First-principles data

r2SCAN+SOC run on Y2PdGa in #123 finished: volume per atom = 22.1 Å³/atom
BLYP run on Sc7Cl12 in R-3, Y substituting for Sc (6-fold site), 1 in 14 (remark: doubtful: it includes the strain energy of another functional's geometry) finished: substitution energy E_sub = -0.18 eV
HSE06+D3 run on HfS2 in #166, nanosheet, 3 layers finished: electron affinity = 5.01 eV
PBEsol run on Sc6Sn2O in #164 finished: volume per atom = 19.2 Å³/atom
HSE06 run on Ca3InGa, (001) film, about 8 Å thick ({110} on the underlying tetragonal axes), with Y for the outermost Ca finished: E_vac − EF = 3.48 eV
r²SCAN run on Y8Sb3Te4 in #12, Se at the Te position (SeTe) (site 3 of 3), 1 in 8 finished: unit-cell parameter a = 12.17 angstrom, lattice parameter b = 12.19 angstrom, cell length c = 8.597 angstrom, mean dopant-site bond length (CN = 6) = 2.924 angstrom, volume change per atom = -1.241 %
TASK run on Ba4Si2Te7S in #6 finished: CBM effective mass = 0.55 m₀
PET-OMAD-S (machine-learned potential) run on La3Ir2PtSn3 in #189 (remark: without LO-TO splitting) finished: maximum zone-center phonon frequency (no LO-TO splitting) = 169 1/cm
r²SCAN run on YPt4GaAl2 in #166 finished: unit-cell parameter a = 4.248 angstrom, cell length c = 25.97 angstrom
r²SCAN run on Sr2Au6Ga3 in #167 finished: electronic density of states near the Fermi level (within about 0.4 eV) = 0.315 states/eV per atom
HISS run on MgPtAgGa (110) surface in #216, 8.9 Å film finished: E_vac − EF = 4.46 eV
r2SCAN+D4 run on CaF2 in Fm-3m, (311) surface, 8.2 Å film finished: surface energy σ = 1.22 J/m^2; vs experimental value: CaF2 (Fm-3m): surface energy 0.45 J/m² (298 K)